First-principles data

## ordered Ga0.125Al0.875N (Cm), K_{Ga}, chemically ordered alloy
DFT-r2SCAN results
net atomic charge of K from Bader analysis, defect charge state -2: 0.68 e